DFT results

Compound & Case & Theory & Remark & Quadrupole interaction constant C_Q of the ⁷¹Ga nucleus [MHz] \\
\hline
low-density amorphous InGaZnO$_{4}$ (5.53 g/cm³) & Ga atom (bonded to 4 O at 1.81 to 1.88 Å) (the lower in coupling of 2 such), quenched structure 8, no defects & LAK on r2SCAN geometries & such values missed their lab check; a learned potential made the glass; the sign means little, as η is near 1 & -11.7 \\